Calculated properties

## rutile GeO2 (P42/mnm), interstitial Pt
DFT-HSE06 results
remark: a further charge may be stable; a lower state may be missing; this method missed its lab check
highest stable charge state: 4 e
lowest charge state that is stable: 0.00 e

## OH-terminated m-ZrO2(-111) (4.5 bridging OH nm⁻²), Si atom (bonded to 2 H and 2 I, and to 2 O of the surface) of intact adsorbed SiH2I2, coverage 0.75 per nm²
r²SCAN+rVV10 results
remark: at best metastable, as a reacted form is lower; a bond of the surface opens
vertical position with respect to the top non-H surface atom prior to adsorption: 0.8 angstrom

## Ga-Zn-O in the amorphous phase (Ga:Zn at. ratio 1:1), Ga atom (bonded to 4 O; 3.41 Å from the defect) at interstitial H (charge -1; as H on metal; nearest metals Zn at 1.6 Å, Zn at 1.6 Å, Ga at 2.7 Å, Ga at 3.0 Å and Ga at 3.4 Å)
DFT-r2SCAN results
remark: such values missed their lab check; a learned potential made the glass; usually not the lowest form at this charge; includes a lasting rearrangement of the glass; the sign means little, as η is near 1
NQCC C_Q for Ga-71: -5.6 MHz
electric-field-gradient (EFG) asymmetry η: 0.95

## rutile SnO2, (N_{O}–Zn_{Sn}) defect complex, charge 0, spin 1/2, about C1 symmetry, nucleus: Sn with 6 O at 2.00 to 2.09 Å, 4.67 Å from the atom with the most spin
r²SCAN on HSE06 geometries results
net spin within the atom's Voronoi cell: 0.000 electrons

## Si0.5Ge0.5(100)-(2×1), with one H on each dimer atom, etch step (*GeH)(*Si)2Si(OH) + H2O(g) + H2O(g) → (*GeH)(*Si)Si(OH)2 + *SiH + H2O(g) (H2O breaking the Si-Si back bond, with a second H2O as the proton's relay), at the Si that starts bonded to O at 1.66, Si at 2.35, Si at 2.36 and Ge at 2.47 Å, whose 2.36 Å bond breaks, 1.22 nm² cell
HSE06-D3(BJ)//r²SCAN+rVV10 results
remark: r2SCAN+rVV10 missed its lab check on barriers; one random arrangement of the alloy
activation energy Ea with respect to the adsorbed reactant state: 1.65 eV
relative TS energy (separated reactants = 0): 0.75 eV
reverse barrier from the adsorbed products: 1.43 eV

## clean Ge(100)-p(2×2) with buckled dimers, C atom (bonded to 2 H, C and Ga; C-C 1.52 Å, C-Ga 2.07 Å) of intact adsorbed GaEt3, coverage 0.78 per nm²
PBEsol ΔSCF on r²SCAN+rVV10 geometries results
remark: not checked against measurements; at best metastable, as a reacted form is lower
carbon 1s core-level binding energy shift relative to C with 2 H, C and Ga neighbours in gaseous triethylgallium: -1.36 eV

## zircon-type HfSiO4, (Al_{Si}–N_{O}) defect complex, charge +3, spin 1/2, about C1 symmetry
DD-PBE0 on HSE06 geometries results
integrated spin density summed over all Al sites: 0.00 electrons
integrated spin density summed over all Hf sites: 0.03 electrons
integrated spin density summed over all N sites: 0.71 electrons
integrated spin density summed over all O sites: 0.26 electrons
integrated spin density summed over all Si sites: 0.00 electrons

## Ga-Zn-O in the amorphous phase (Ga:Zn at. ratio 1:2), O atom (bonded to 2 Ga and 1 Zn; 2.82 Å from the defect) at an O vacancy with one H 2.8 Å away (charge -1; as H on metal; the missing O was bonded to 3 Ga; the metals nearest to the vacant site are Ga at 1.5 Å, Ga at 1.6 Å, Ga at 2.5 Å, Zn at 3.3 Å and Zn at 3.7 Å)
DFT-r2SCAN results
remark: not checked against measurements; a learned potential made the glass; metals trap two of the electrons, and in HSE06 such forms are almost never as stable as charge +1; without the cell's charged background, about 0.2 eV higher per unit of positive charge; with the core hole its sign may differ
initial-state O 1s core-level shift (CLS) from the mean O binding energy in the defect-free film: -0.07 eV
O 1s BE shift (initial state only, same atom, defective minus pristine): -0.04 eV